Calculated properties

| compound | space group | system | functional | remark | result |
|---|---|---|---|---|---|
| a-Si3N4 with an areal density of 4.3 per nm² for NH2 and 4.3 per nm² for NH | - | reaction N-H* + Ru(EtCp)(NC4H4) → N-Ru(EtCp)* + pyrrole (Ru(EtCp)(NC4H4) = (ethylcyclopentadienyl)(pyrrolyl)ruthenium) at a full inhibitor layer of acetic acid (bound by AcOH + NH2* → C2H3O2* + NH3; 4.3 per nm²), less one molecule per cell,, 1.16 nm² slab cell, gas phase at 10 Pa | transition-state theory on ωB97M-V//r²SCAN+rVV10 | not checked against measurements; its edge-sharing tetrahedra may be unusually reactive; one patch of a glass that a learned potential made; the slab has a lower form; with estimated vibrations | log10 of the net rate per site in s⁻¹, ignoring competing reactions (150 °C) -20.7; log10 of the net rate per site in s⁻¹, ignoring competing reactions (250 °C) -16.0; log10 of the net rate per site in s⁻¹, ignoring competing reactions (350 °C) -12.8 |
| amorphous Ga2O3 | - | O atom (bonded to 3 Ga; 3.48 Å from the defect) at interstitial H (charge -1; as H on metal; nearest metals Ga at 1.6 Å, Ga at 2.5 Å, Ga at 2.6 Å, Ga at 2.8 Å and Ga at 3.7 Å) | r²SCAN | such values missed their lab check; a learned potential made the glass; usually not the lowest form at this charge; includes a lasting rearrangement of the glass | quadrupole coupling C_Q of ¹⁷O 5.21 MHz; field-gradient asymmetry η 0.32 |
| amorphous In-Ga-Zn-O (In:Ga:Zn = 1:3:6) | - | Zn atom (neighbours O at 1.94, 1.95, 1.98 and 2.18 Å; nearest metal Ga at 2.78 Å; 2.96 Å from the defect) at interstitial H (charge 0; as H on metal; nearest metals Zn at 1.8 Å, Ga at 2.8 Å, Zn at 2.9 Å, Zn at 3.0 Å and Zn at 3.2 Å) | HSE06 on r²SCAN geometries | a learned potential made the glass; the structure isn't a minimum in HSE06; the isotropic part lacks core polarization; this form is never the stable one in HSE06 | isotropic ⁶⁷Zn hyperfine coupling -4.8 MHz; principal ⁶⁷Zn hyperfine value (smallest in size) -4.7 MHz; principal ⁶⁷Zn hyperfine value (middle in size) -4.8 MHz; principal ⁶⁷Zn hyperfine value (largest in size) -4.8 MHz |
| fourth transition state in the aqueous cleavage of the Si-O bond of Si(OH)F2-OSiH3 (a cluster model of SiO2) by HF2⁻ | - | 6 further explicit waters, etchant at 1 mol/L, associative path; at this point: Si-O breaks | ωB97M-V/SMD//B3LYP-D4 | - | Si-O Wiberg bond order (bond to the leaving group) 0.12; intrinsic atomic orbital charge on the central Si 2.01 e; intrinsic atomic orbital charge on the leaving O -0.87 e |
| reaction Rh(PF3)3* → Rh(PF3)2* + PF3* on Si-terminated MnP-type RhSi(011) (axes b < a < c) | - | - | r²SCAN+rVV10//rev-vdW-DF2 | the same calculation in rev-vdW-DF2 missed its lab check | activation barrier from the adsorbed reactant 0.75 eV |
| polar orthorhombic (Pca21) Hf0.75Zr0.25O2 with Sc on 6.25% of the cation sites and compensating vacancies on 1.56% of the O sites | - | stress-free, one quasi-random Hf23Zr7Sc2O63 cell | r²SCAN+rVV10 | not checked against measurements | Hill bulk modulus 222 GPa; Hill shear modulus 111 GPa |
| bare ruthenium(0001) | - | bis(ethylcyclopentadienyl)ruthenium adsorbed on a full inhibitor layer of 1-hexyne (bound by BuCCH → C6H9* + ½ H2; 6.3 per nm²), 1.57 nm² slab cell, gas phase at 10 Pa | transition-state theory on r²SCAN+rVV10 | not checked against measurements; with estimated vibrations | log10 of the equilibrium fractional coverage by the intact molecule, ignoring reactions (250 °C) -9.5 |
| (100) face of β-ZrF4 | - | reaction Zr* + 4 F* + 2 PMe3(g) → Zr vacancy + ZrF4(PMe3)2(g) at a top Zr atom (originally bonded to 6 F), lateral cell area of 1.54 nm² | RPBE//r²SCAN+rVV10 | not checked against measurements | overall reaction energy per atom removed -0.01 eV |
| otherwise H-terminated Si(110) | - | reaction H2Se(g) → SeH* + H* (dissociative adsorption) at two bonded surface atoms (bare Si and bare Si), 1.25 nm² slab cell | r²SCAN+rVV10 | this method missed its lab check on barriers | activation barrier (from the adsorbed state) 0.05 eV; transition-state energy (relative to the separated reactants) -0.80 eV; reverse barrier 2.09 eV |
| free-standing Hf0.5Zr0.5O2 slab (parent phase: tetragonal P42/nmc, orientation: (112), cation layers: 8) | - | Miller indices referred to a 3.6 × 3.6 × 5.2 Å cell, alternating Hf and Zr planes, 3 HCl adsorbed per 37 Å² cell on each surface | LDA on r²SCAN+rVV10 geometries | not checked against measurements; it may have no barrier to the lower form; only metastable | surface energy (mean of both faces, relative to the crystal and free HCl at 0 K) -0.58 J/m2; energy relative to the bulk monoclinic (P21/c) phase and free HCl at 0 K -82.5 meV per cation |
| amorphous In-Ga-Zn-O (In:Ga:Zn = 2:2:1) | - | O atom (of a hydroxyl; neighbours Zn at 2.08 Å (which has 4 O), Zn at 2.08 Å (5 O), In at 2.18 Å (5 O); H at 0.988 Å; 0.99 Å from the defect) at interstitial H (charge +1; as a hydroxyl; nearest metals Zn at 2.5 Å, Zn at 2.6 Å, Ga at 2.7 Å, In at 2.7 Å and In at 2.9 Å) | r²SCAN ΔSCF | a learned potential made the glass; without the cell's charged background, about 0.2 eV higher per unit of positive charge | core-level O 1s binding-energy shift (relative to its element's mean in the defect-free film) 1.38 eV |
| gaseous InCl(OMe) | - | name: chloro(methoxo)indium | ωB97X-D3(BJ) | - | Hirshfeld charge on the In atom 0.55 e; Hirshfeld charge on the Cl atom -0.28 e; Hirshfeld charge on the methoxo ligand -0.27 e; Hirshfeld spin population on the In atom 0.65; Hirshfeld spin population on the Cl atom 0.14; Hirshfeld spin population on the methoxo ligand 0.21 |
| amorphous In-Ga-Zn-O (In:Ga:Zn = 1:2:1) | - | O atom (neighbours Ga at 1.86 Å (which has 5 O), In at 2.08 Å (5 O), In at 2.08 Å (5 O)), no defects, quench #2, broadening = 1 eV, energy calibrated to expt. ZnO peak | r²SCAN with half a core hole | not checked against measurements; a learned potential made the glass | peak cross-section of the O K-edge absorption (1st of 4 peaks) 0.90 Mb; peak cross-section of the O K-edge absorption (2nd of 4 peaks) 0.83 Mb; peak cross-section of the O K-edge absorption (3rd of 4 peaks) 0.82 Mb; peak cross-section of the O K-edge absorption (4th of 4 peaks) 0.48 Mb |
| single W adatom on Cu(111) with Zn in a quarter of its top layer | - | - | RPBE | the same calculation in r2SCAN+rVV10 missed its lab check on metal adatoms; the added element's arrangement is assumed | adsorption energy from the free atom (negative if bound) -2.708 eV |
| a single Ru adatom on bare NiAl(110) | - | - | rev-vdW-DF2 | the same calculation in r2SCAN+rVV10 missed its lab check on metal adatoms | adsorption energy from the free atom (negative if bound) -4.798 eV |
| gaseous Sn(OH)(dmap) | - | name: (1-dimethylamino-2-propoxo)(hydroxo)tin | binary-encounter-Bethe (BEB) theory on Hartree-Fock orbitals with an ωB97M-V threshold | not checked against measurements | electron-impact ionization rate coefficient (Maxwellian electrons, kT = 2 eV) 6.2e-16 m³/s; electron-impact ionization rate coefficient (Maxwellian electrons, kT = 3 eV) 4.4e-15 m³/s; electron-impact ionization rate coefficient (Maxwellian electrons, kT = 5 eV) 2.7e-14 m³/s; electron-impact ionization rate coefficient (Maxwellian electrons, kT = 10 eV) 1.4e-13 m³/s |
| SiHF adsorbed on Si-terminated Mo5Si3(110) | - | - | rev-vdW-DF2 | - | net Bader charge on the adsorbate -0.13 e; work function change on adsorption (one adsorbate per 1.01 nm²) 0.32 eV; highest harmonic wavenumber of the adsorbate 2080 cm-1 |
| bond-breaking step MoO2Br2* → MoO2Br* + Br* on silicon-precovered molybdenum (110), 10.7 Si nm⁻² | - | simulation cell of 1.12 nm² in the surface plane | optB88-vdW//rev-vdW-DF2 | the same calculation in rev-vdW-DF2 missed its lab check on clean surfaces' barriers; an adsorbed state may be short-lived; no saddle, as the path falls straight to the products; the top lies below the separated reactants or products | energy of the proposed path's top above the adsorbed reactant -0.05 eV |
| CrB-type CaSi | - | DFT-r2SCAN optimised structure, c0 < a0 < b0 | HSE06 + Boltzmann transport with a constant relaxation time | the same calculation in r2SCAN missed its lab check on Hall coefficients for a constant mean free path; the mean Hall coefficient's sign depends on the scattering that is assumed; so anisotropic that a polycrystal's value can lie far from the mean | ordinary weak-field Hall coefficient at 295 K (negative if electron-like) (field along a) -7.52 ×10⁻¹⁰ m³/C; ordinary weak-field Hall coefficient at 295 K (negative if electron-like) (field along b) 17.5 ×10⁻¹⁰ m³/C; ordinary weak-field Hall coefficient at 295 K (negative if electron-like) (field along c) 6.85 ×10⁻¹⁰ m³/C; ordinary weak-field Hall coefficient at 295 K (negative if electron-like) (averaged over directions) 5.60 ×10⁻¹⁰ m³/C |
| N_O in amorphous In-Ga-Zn-O (In:Ga:Zn = 2:3:1) | - | on a host O site, original nearest neighbours Ga (1.86 Å), Ga (2.06 Å), In (2.20 Å) and In (2.23 Å) | HSE06 | a learned potential made the glass; not checked against measurements, and a related check on crystals missed; a single hole may be bound too weakly; one site in one model | transition level below conduction band (+1/0) 0.89 eV; transition level below conduction band (0/-1) 1.50 eV; transition level above valence band (+1/0) 1.94 eV; transition level above valence band (0/-1) 1.33 eV |
| polar orthorhombic ZrO2 (space group Pca2_1) with 12.5% of the cations replaced by Al and 12.5% by Nb | - | mechanically free, single Zr24Al4Nb4O64 SQS, monodomain, long axis as 1, polarization as 3, sign of P taken from the fluorite reference | PBEsol | not checked against measurements; uncertain, as one strain is very soft | piezoelectric constant d33 -3.0 pm/V; piezoelectric constant d31 -10.8 pm/V; piezoelectric constant d32 -2.3 pm/V; piezoelectric constant d15 -11.0 pm/V; piezoelectric constant d24 10.0 pm/V |
| gas-phase reaction [PbMe2]2 → 2 PbMe2 | - | - | CCSD(T)//PBE0-D3(BJ) | not checked against measurements | dissociation enthalpy at 298 K 54.6 kJ/mol |
| gas-phase dissociation SbO(OH)2⁺ (rearranged) → SbO(OH)⁺ + OH | - | - | ωB97M-V//ωB97X-D3(BJ) | not checked against measurements | dissociation energy at 0 K 2.44 eV |
| Ir(cyclo[CCH2CH2CHCHCH2CH2CH])(acac) adsorbed on Ir(111) | - | acac: acetylacetonate | rev-vdW-DF2 | - | net Bader charge on the adsorbate 0.09 e; work function change on adsorption (one adsorbate per 1.61 nm²) -1.40 eV; highest harmonic wavenumber of the adsorbate 3050 cm-1 |
| cubic Cu3AsS4 | P-43m | at the r2SCAN equilibrium geometry | r²SCAN + SOC + Boltzmann transport with a constant mean free path | the same calculation in r2SCAN missed its lab check; the mean Hall coefficient's sign depends on the scattering that is assumed | ordinary weak-field Hall coefficient at 295 K (negative if electron-like) 9.76 ×10⁻¹⁰ m³/C |
| ionizing electron collision that splits a free ReI molecule to give I + Re⁺ + 2e | - | - | r²SCAN-D4//ωB97X-D3(BJ) | not checked against measurements; includes a large, rough spin-orbit shift; a ground state's spin is unsure | thermochemical threshold energy at 0 K 9.89 eV |
| gaseous ZnH(NEt2) | - | name: (diethylamido)hydridozinc | binary-encounter-Bethe (BEB) theory on Hartree-Fock orbitals with an ωB97M-V threshold | not checked against measurements | peak total electron-impact ionization cross section 16.1 Å²; electron energy at the peak of the ionization cross section 78 eV |
| monoclinic (P21/c) ZrO2 | - | stress-free | r²SCAN+rVV10 | not checked against measurements | mean optical permittivity 4.89 |
| amorphous In-Ga-Zn-O (In:Ga:Zn = 2:1:1) | - | O atom (bonded to 1 In and 3 Zn at 1.92 to 2.13 Å), undefected host, quenched structure no. 7 | r²SCAN with semicore states | such values missed their lab check; a learned potential made the glass | quadrupole coupling C_Q of ¹⁷O -2.64 MHz |
| gas-phase reaction Nb2Cl10 → 2 NbCl5 | - | - | optB88-vdW//PBE0-D3(BJ) | not checked against measurements | dissociation enthalpy at 298 K 48.1 kJ/mol |
| cubic Y3PbC | Pm-3m | at the r2SCAN equilibrium geometry | HSE06 | - | mean Fermi velocity 5.15 ×10⁵ m/s |
| amorphous In-Ga-Zn oxide (In:Ga:Zn = 1:3:2) | - | O atom (of those within 4 Å) whose 1s level changes most at an O vacancy (charge +2) | LAK with a full core hole on r²SCAN geometries | such values missed their lab check; a learned potential made the glass; some sites include a lasting rearrangement of the glass | scatter (1σ) of the shift of the centroid of the O K-edge absorption (over 16 sites) 0.28 eV; shift of the centroid of the O K-edge absorption (relative to the same atom without the defect, mean over the 5 sites where it's bonded to 2 Ga and 1 Zn) -0.10 eV; shift of the centroid of the O K-edge absorption (relative to the same atom without the defect, mean over the 3 sites where it's bonded to 3 Ga) -0.03 eV; shift of the centroid of the O K-edge absorption (relative to the same atom without the defect, mean over the 3 sites where it's bonded to 1 In, 2 Ga and 1 Zn) -0.16 eV |